First-principles data

We ran rev-vdW-DF2 on IrSiSe₃ (space group R3̄, No. 148) and found that its volume is 21.3 Å³ per atom.

We ran r2SCAN meta-GGA on the (110) surface of BiAuO3 (space group Pbcm) and found that its ionization potential is 5.10 eV.

When the V₃O(120) surface (space group P2₁/m, No. 11) is calculated with r2SCAN meta-GGA, the surface energy is 1.74 J/m².

We ran r2SCAN meta-GGA on PtNi₂ (space group P4/mmm, No. 123) (remark: the magnetic order is undecided) and found that its largest atomic moment is 0.90 μB, its magnetisation is 0.58 T, its size of the spin polarisation at Fermi level is 65 % and its lead of parallel spins over the best other order is 2 meV per magnetic atom.